First-principles data

We ran a collision-limit estimate on CCSD(T)//PBE0-D3(BJ) on the gas-phase reaction YCp2(SiMe3) → YCp2 + SiMe3 (remark: not checked against measurements; the program warned about an electronic state) and found that its upper-limit estimate of log10(k_∞ / s⁻¹) at T = 200 °C is -9.4, its upper-limit estimate of log10(k_∞ / s⁻¹) at T = 300 °C is -4.5 and its upper-limit estimate of log10(k_∞ / s⁻¹) at T = 400 °C is -1.0.

When the gas-phase reaction Hf(OH)(OMe)3 → Hf(OMe)3 + OH is calculated with a collision-limit estimate on ωB97M(2)//PBE0-D3(BJ) (remark: not checked against measurements), the upper-limit estimate of log10(k_∞ / s⁻¹) at T = 200 °C is -40.6, the upper-limit estimate of log10(k_∞ / s⁻¹) at T = 300 °C is -30.3 and the upper-limit estimate of log10(k_∞ / s⁻¹) at T = 400 °C is -23.1.

We ran a collision-limit estimate on ωB97M(2)//PBE0-D3(BJ) on the gas-phase reaction GaMe3 → GaMe2 + Me (remark: not checked against measurements) and found that its upper-limit estimate of log10(k_∞ / s⁻¹) at T = 200 °C is -17.3, its upper-limit estimate of log10(k_∞ / s⁻¹) at T = 300 °C is -11.1 and its upper-limit estimate of log10(k_∞ / s⁻¹) at T = 400 °C is -6.7.

We ran a collision-limit estimate on CCSD(T)//PBE0-D3(BJ) on the gas-phase reaction RuI3 → RuI2 + I (remark: not checked against measurements; spin-orbit coupling is treated only roughly; the program warned about an electronic state) and found that its upper-limit estimate of log10(k_∞ / s⁻¹) at T = 200 °C is -1.1, its upper-limit estimate of log10(k_∞ / s⁻¹) at T = 300 °C is 1.8 and its upper-limit estimate of log10(k_∞ / s⁻¹) at T = 400 °C is 3.8.